## 3C-SiC (F-43m), Ba on C's site
r²SCAN results
remark: the spin is unsure
unpaired electrons (charge +4): 0.0
unpaired electrons (charge +3): 1
unpaired electrons (charge +2): 2
unpaired electrons (charge +1): 1
local moment on the Ba atom (charge +3, in its PAW sphere): 0.01 μB
local moment on the Ba atom (charge +2, in its PAW sphere): 0.02 μB

## the aqueous conversion of [BaF(H2O)7]⁺ (distorted dodecahedral, singlet) to [BaF(H2O)6]⁺ (capped trigonal prismatic, singlet), balanced by liquid water
ωB97M-V/SMD//B3LYP-D4 with no outer waters results
remark: not checked against measurements
standard Gibbs energy change at 25 °C: 13.3 kJ/mol

## amorphous InZnO_x (In/Zn = 1/2), O atom (bonded to 3 In and 1 Zn; 3.10 Å from the defect) at an O vacancy holding one H (charge -1; as H on metal; the missing O was bonded to 4 In; nearest metals In at 1.9 Å, In at 2.2 Å, In at 2.3 Å, In at 2.7 Å and Zn at 2.9 Å)
r²SCAN results
remark: such values missed their lab check; a learned potential made the glass; it may ionize in a larger cell; metals trap two of the electrons, and in HSE06 such forms are almost never as stable as charge +1
quadrupole coupling C_Q of ¹⁷O: -2.05 MHz
field-gradient asymmetry η: 0.32

## reaction Mo((CH3)3CN)2(N(CH3)2)2* → Mo(CH3C(CH2)(CH3)N)((CH3)3CN)(N(CH3)2)2* + H* on Mo/N-terminated β-Mo2N(001)
RPBE//rev-vdW-DF2 results
remark: the program warned about an electronic state
activation barrier from the adsorbed reactant: 0.96 eV
energy of the transition state relative to the gas-phase reactant: 0.10 eV

## reaction [RuF5(H2O)]²⁻ + F⁻ ⇌ [RuF6]³⁻ + H2O in aqueous solution
PBE0-D3(BJ)/SMD//B3LYP-D4 with 12 explicit outer waters results
remark: the same calculation in ωB97M-V/SMD missed its lab check; the method's mean absolute error on like measurements is 2.2 log units
log10 of the binding constant at 25 °C: -5.7

## α-cristobalite SiO2(101) with 4.9 single silanols per nm², reaction O-SiMe2(NMe2)* + H → O-SiMe2* + HNMe2 (ligand's removal by a hydrogen atom; following O-H* + SiMe2(NMe2)2 → O-SiMe2(NMe2)* + HNMe2; the grafted Si is bonded to one O of the surface), 1.63 nm² cell
RPBE//r²SCAN+rVV10 results
remark: not checked against measurements; the saddle covers only part of the step
activation barrier (from the adsorbed state): -0.02 eV
transition-state energy (relative to the separated reactants): 0.07 eV
reverse barrier (from the adsorbed products): 0.04 eV
overall barrier (largest rise from any state to a later one, desorption included): 0.10 eV

## SrTiO3 crystallized in a perovskite lattice, (111) film at +0.5% biaxial strain, space group Cc, pseudocubic axes a ≤ b ≤ c
r²SCAN+rVV10 results
remark: this method missed its lab check; functionals disagree on how polar it is; the cell is polar, so this may be a frozen ferroelectric's response; its symmetry isn't settled; r2SCAN+rVV10 missed a lab check of how strain shifts anatase's soft mode; omits the quantum motion that keeps real SrTiO3 non-polar
soft-mode frequency along a: 27 cm-1
soft-mode frequency along b: 26 cm-1
soft-mode frequency along c: 26 cm-1
soft-mode share of the ionic permittivity along a: 0.24
soft-mode share of the ionic permittivity along b: 0.40
soft-mode share of the ionic permittivity along c: 0.40

## amorphous phase of In-Ga-Zn-O with 1:1:4 cation stoichiometry, H atom (of a hydroxyl; nearest O at 0.984 and 1.81 Å; its O has Zn at 2.20 Å (which has 6 O), In at 2.22 Å (5 O), Zn at 2.30 Å (4 O), In at 2.53 Å (5 O)) at interstitial H (charge -1; as a hydroxyl; nearest metals Zn at 2.2 Å, Zn at 2.7 Å, In at 2.7 Å, Zn at 2.7 Å and Zn at 2.8 Å)
HSE06 on r²SCAN geometries results
remark: such values missed their lab check, which had only other elements; a learned potential made the glass; it may ionize in a larger cell; metals trap two of the electrons, and in HSE06 such forms are almost never as stable as charge +1
quadrupole coupling C_Q of ²H: 0.244 MHz
field-gradient asymmetry η: 0.03

## Ti5Si3 (P63/mcm, No. 193), C_i
LAK + defect scattering theory results
remark: not checked against measurements; only the initial slope, as a whole at.% may add far less
residual resistivity in the dilute limit (averaged over directions): 25.7 μΩ cm per at.%

## gaseous SiPh(OMe)3, name: trimethoxy(phenyl)silane
ωB97X-D3(BJ) results
zero-point energy: 6.039 eV

## unsupported 6-cation-layer ZrO2 (100) slab cleaved from the monoclinic P21/c phase, 28 Å² surface cell, 3 H2O added to each of the top and bottom faces
r²SCAN+rVV10 results
remark: not checked against measurements
change from the bulk in the spacing between cation layers 1 and 2 (counted from the surface, mean of both faces): -0.2 %
change from the bulk in the spacing between cation layers 2 and 3 (counted from the surface, mean of both faces): -0.1 %
change from the bulk in the spacing between cation layers 3 and 4 (counted from the surface, mean of both faces): 0.0 %

## sinoite (Si2ON2), Ru_Si, optimal growth conditions for doping, Ru at 0 eV and Si at -1.69 eV on a chemical-potential scale where the pure elements are 0
r²SCAN with HSE06 band edges results
remark: not converged with the cell's size; an unsure finite-size correction; not checked against measurements
formation energy with Fermi level at valence band top (charge -3): 19.36 eV
formation energy with Fermi level at valence band top (charge -4): 25.72 eV